When Be on C's site next to Mg on C's site in C (Fd-3m) (charge -1, spin 1/2, about Cs symmetry) is calculated with HSE06, the spin population summed over all Be atoms is 0.00 electrons, the spin population summed over all C atoms is 0.95 electrons and the spin population summed over all Mg atoms is 0.05 electrons.
We ran PBE0-D3(BJ)/SMD//B3LYP-D4 on water attack on SiH(SiH3)2-H (a cluster analogue of silicon) with Si–H bond rupture in aqueous media (+6 explicit H2O, pure H2O, associative) (remark: this method missed its lab check) and found that its Gibbs free energy barrier at 25 °C (largest rise from the reactants or any preceding minimum) is 99.5 kJ mol⁻¹ and its log10 of the pseudo-first-order Eyring rate constant per bond in s⁻¹ at 25 °C in pure water is -4.6.
When HCHO adsorbed on the Al-terminated Ni2Al3(10-11) surface is calculated with rev-vdW-DF2, the adsorption-induced change in zero-point energy is 0.08 eV, the Bader net charge Q_ads is -1.61 e, the work function change upon adsorption at one adsorbate per 1.21 nm² is 0.02 eV and the highest-frequency harmonic mode of the adsorbate is 2969 cm^-1.
We ran r²SCAN on (Li, Ti)-codoped AlN in the rocksalt structure (2.08% and 4.17% of cation sites, respectively) (zero external stress, random alloy modelled by one Al45Ti2LiN48 SQS) (remark: the same calculation in r2SCAN+rVV10 missed its lab check) and found that its ΔE relative to wurtzite is 289.9 meV per formula unit.
When the reaction H2 → H* + H* (dissociative adsorption) on clean InAs(110) (1.57 nm² surface cell) is calculated with r²SCAN+rVV10, the zero-point vibrational energy (ZPVE) correction to the barrier height, measured from the adsorbed state is -0.04 eV, the zero-point vibrational contribution to the energy of the activated complex, relative to the separated reactants is 0.01 eV, the ΔE_ZPE of adsorption, prior to reaction is 0.06 eV and the ZPE correction to the reaction energy, separated reactants → product is 0.09 eV.
When a shorted capacitor of wurtzite Al0.67Sc0.33N (0001) between Ti-ended TiN(111) electrodes (8 cation planes thick, ordered alloy with zigzag chains of the rarer cation, rock-salt TiN strained to fit the film, abrupt single-domain model, with Pt in place of the metal of the electrode's first plane at its top interface, polarized toward the top interface) is calculated with TASK on r²SCAN+rVV10 geometries (remark: the same calculation in HSE06 missed its lab check; the electrode is strained by up to 5.6%; an electrode reconstructed), the Φn (P pointing away from the interface) is 0.95 eV, the φBn at the interface where P points from the film into the electrode is 2.79 eV, the hole barrier Φh at the interface with negative bound polarization charge is 3.06 eV and the Schottky barrier for holes ΦBp (P toward the contact) is 1.22 eV.
We ran RPBE//r²SCAN+rVV10 on the etch reaction LaCl3(s) + 2 HI(g) → LaClI2(g) + 2 HCl(g) of LaCl3 (bulk) (P63/m) (remark: only r2SCAN+rVV10 has a lab check's verdict) and found that its overall reaction energy per atom removed is 1.59 eV.
When a metal-ferroelectric-metal stack of (001)-oriented P4mm PbZr0.5Ti0.5O3 and Cu(001) electrodes at zero bias (16 cation planes thick, ending in (Zr,Ti)O2 below and PbO above, ordered alloy, fcc Cu strained to fit the film, single domain, polarized toward the top interface, at the interface that the polarization points toward) is calculated with r²SCAN+rVV10 (remark: not checked against measurements), the interfacial separation (outermost film cations to first electrode plane) is 2.44 Å, the first-layer buckling of the electrode is 0.15 Å, the net Bader charge on the half of the electrode adjacent to the interface is -0.88 e/nm², the average Bader charge of the film's outermost O atoms is -1.21 e and the maximum protrusion of film oxygen beyond the film's outermost cations is -0.46 Å.
We ran transition-state theory on rev-vdW-DF2//r²SCAN+rVV10 on the reaction O-AlMe(OiPr)* + H2O → O-Al(OH)(OiPr)* + CH4 (co-reactant's ligand exchange; following O-H* + AlMe2(OiPr) → O-AlMe(OiPr)* + CH4; the grafted Al is bonded to one O and one OH of the surface) on hydroxylated hexagonal La2O3(0001), with 10.0 OH per nm² (1.20 nm² cell) (remark: r2SCAN+rVV10 missed its lab check on barriers) and found that its base-10 logarithm of the rate constant (s⁻¹) at 300 °C, with the adsorbed state as the initial state is 3.2 and its base-10 logarithm of the rate constant (s⁻¹) at 400 °C, with the adsorbed state as the initial state is 4.6.
When Sn(NMe2)4 adsorbed on bare TiN(111), ending in Ti (coverage 1.08 per nm², reacted: split into SnC6H16N3 (on Ti), C2H6N (on Ti) and 2 × H (on Ti), 1 Sn-N and 2 C-H bonds opened) is calculated with r²SCAN+rVV10 (remark: this method missed its lab check; the slab's magnetism is unchecked; the slab's magnetism is probably much exaggerated), the reactive chemisorption energy, gas-phase reference (negative = exothermic) is -10.75 eV.
When the gas-phase dissociative ionization e⁻ + SbCl3(PMe3) → SbCl3 + PMe3⁺ + 2 e⁻ is calculated with CCSD(T)//ωB97X-D3(BJ) (remark: not checked against measurements), the thermodynamic threshold (T = 0 K) is 8.36 eV.
We ran r²SCAN on an O atom (bonded to 3 Ga; 2.76 Å from the defect) at an O vacancy holding one H (charge +1; as H on metal; the missing O was bonded to 3 Ga; nearest metals Ga at 2.0 Å, Ga at 2.1 Å, Ga at 2.2 Å, In at 3.5 Å and In at 3.7 Å) in amorphous In-Ga oxide (In:Ga = 1:5) (remark: not checked against measurements; a learned potential made the glass; without the cell's charged background, about 0.2 eV higher per unit of positive charge; with the core hole its sign may differ) and found that its initial-state oxygen 1s core-electron binding energy minus its mean value in the film without defects is -0.56 eV and its initial-state chemical shift of the O 1s XPS binding energy from the same atom's defect-free value is -0.01 eV.
We ran DD-PBE0 on HSE06 geometries on a N-for-O substitution next to a Na-for-Mg substitution (N_O–Na_Mg) in rock-salt MgO (charge -1, spin 1/2, about C4v symmetry, nucleus: Na with 5 O at 2.19 to 2.22 Å and 1 N at 2.21 Å, part of the defect, 2.21 Å from the atom with the most spin) and found that its CQ(²³Na) is 1.77 MHz and its spin-up minus spin-down electron count in the atom's Voronoi cell is 0.035 electrons.
We ran HISS on a near-interface Ge dangling bond with two Si and one Ge back-bonds at SiO2 on strain-relaxed Si0.5Ge0.5(001) (0.5 Å into the Si0.5Ge0.5 from interface 2, total charge +1, reaction: Ge-H + H on an anion → bare Ge + H2) (remark: one path at one site in one model; the same calculation in HSE06 missed its lab check) and found that its E_initial w.r.t. isolated dangling bond (q = 0) + H2(g) + hole at the Si0.5Ge0.5 VB edge is -0.16 eV, its energy of the transition state measured from the separated neutral dangling bond, H2 gas molecule and hole at the top of the Si0.5Ge0.5 valence band is 0.36 eV and its energy of the final configuration relative to an isolated uncharged dangling bond, H2 in vacuum and a hole at the valence-band maximum of Si0.5Ge0.5 is 0.17 eV.
When the reaction CH3NC(CH3)O* → CH3C(O)NCH2* + H* on Cu(111) is calculated with harmonic transition-state theory on r²SCAN+rVV10//rev-vdW-DF2 (remark: the same calculation in rev-vdW-DF2 missed its lab check on barriers), the log10 of the forward rate coefficient in s⁻¹ at 200 °C is -0.1, the log10 of the forward rate coefficient in s⁻¹ at 300 °C is 2.1, the log10 of the forward rate coefficient in s⁻¹ at 400 °C is 3.6 and the log10 of the site-normalized backward rate constant in s⁻¹ at unit coverages, 300 °C is 6.8.
When the band of the Si-O stretch of OH bonded to Hf and Si (mixed with the torsion of OH bonded to Si; 2 modes per cell) at the reacting site before the step O-H* + O-Hf(OH)3* → (O)2Hf(OH)2* + H2O (earlier: HfCl4 binds at O-H and loses Cl as HCl, then H2O replaces the grafted group's Cl with OH, releasing HCl (three times)) on amorphous SiO2 with 4.1 OH per nm² (1.5 nm² cell) is calculated with PBEsol (remark: not checked against measurements; one small patch, and a learned potential made the glass), the infrared intensity per cell for polarization perpendicular to the surface is 18 km/mol.
We ran PBEsol on the band of the symmetric C-H stretch of CH3 bonded to Si (3 modes per cell) at the reacting site after the step SiMe3(NMe2) → SiMe3* + NMe2* on W(110)-(2×1)-O with O in threefold hollows at half-monolayer coverage (cell area 1.1 nm²) (remark: the product may have lower forms) and found that its mean bond length ⟨r⟩ of the stretching bonds is 1.104 Å.
When a gain peak (mostly the C-O stretch of O bonded to C and two Mo; the higher in wavenumber of 2 such) in the infrared difference spectrum (after less before, reacting groups only, field normal to the surface, 20 cm-1 line width) of the step CoCp(CO)2 → Co(C5H5)(CO)* + CO* on pristine Mo(110) slab (cell area 1.1 nm²) is calculated with r²SCAN+rVV10 (remark: not checked against measurements; the product may have lower forms), the IR intensity increase ΔI per cell, as one line of the same peak height is 15 km/mol.
When planar-constrained hexagonal h-AlN with 16.7% of the cations replaced by Be and 16.7% by Ti (zero external stress, random alloy modelled by one Al32Be8Ti8N48 SQS) is calculated with r²SCAN (remark: not checked against measurements), the ΔE relative to wurtzite is 145.6 meV per formula unit.
When vacancy-mediated migration of Rh in RuTi (Pm-3m) (Rh on an Ti site next to an Ti vacancy, the lowest-energy complex having Rh shifted to Ru's site, μ limits set by elemental references or spontaneous vacancies, other phases excluded) is calculated with PBEsol on r²SCAN geometries (remark: the same calculation in r2SCAN missed its lab check; an upper bound; diffusion in real samples may be far faster), the activation energy for diffusion including vacancy formation in the ruthenium-rich limit is 4.77 eV and the activation energy for diffusion including vacancy formation in the titanium-rich limit is 6.28 eV.
We ran r²SCAN+rVV10 on the reaction Si-O + CH3OH → Si-OCH3 + H-O of one molecule with one Si-O bond in non-crystalline silicon oxycarbide containing 9 atom % C but no H (simulation cell Si42C10O64) (single 1.67 Å bond picked for low TS energy, attacked Si 4-fold coordinated by O, leaving O 2-fold coordinated by Si, bond angle at that O 133°) (remark: this method missed its lab check on reaction energies; the glass is a bond-switching model) and found that its free energy change of the reaction at 25 °C with every gaseous species at 1 bar is -1.16 eV, its free energy change of the reaction at 400 °C with every gaseous species at 1 bar is -0.55 eV and its free energy change of the reaction at 900 °C with every gaseous species at 1 bar is 0.22 eV.
We ran DD-RSH-CAM on a Pd-for-Ta substitution (Pd_Ta) in B-Ta2O5 (remark: less sure for a partly filled d or f shell) and found that its (0/+1) thermodynamic transition level above the valence band edge is 1.67 eV, its donor ionization energy (0/+1) is 3.98 eV, its acceptor ionization energy (-1/0) is 2.15 eV, its (-1/0) thermodynamic transition level below the conduction band edge is 3.49 eV, its (-4/-3) thermodynamic transition level above the valence band edge is 5.11 eV and its (-4/-3) thermodynamic transition level below the conduction band edge is 0.53 eV.
When a S-for-O substitution next to a vacant O site (S_O–Va_O) in wurtzite ZnO (total spin moment of 0 μB in the +2 charge state and 1 μB in the +1 charge state, with a metastable structure in the +1 charge state) is calculated with DD-r²SCAN (remark: one charge is never the lowest (negative U)), the ΔQ (+2/+1) is 6.65 amu^½ Å and the largest atom displacement on changing charge state, +2/+1 is 0.47 Å.
When an O atom (bonded to 4 Zn at 1.91 to 2.01 Å) in amorphous In-Ga-Zn-O (In:Ga:Zn = 5:1:6) (melt-quench model no. 6, without defects) is calculated with r²SCAN with semicore states (remark: such values missed their lab check; a learned potential made the glass), the C_Q(¹⁷O) is 1.30 MHz.